When the band of the Si-O stretch of OH bonded to Si (mixed with the motion of the slab's own bonds; the lower in wavenumber of 2 such; one mode per cell) at the reacting site after the step O-SiMe3* + HfCl4 → O-HfCl3* + SiMe3Cl (earlier: SiMe3(NMe2) binds at O-H and loses NMe2 as HNMe2) on α-cristobalite SiO2(101) slab bearing 4.9 single silanols (≡Si-OH) per square nanometer of surface (1.6 nm² supercell) is calculated with rev-vdW-DF2 (remark: not checked against measurements; the product may have lower forms), the IR intensity per cell with the field normal to the surface is 41 km/mol.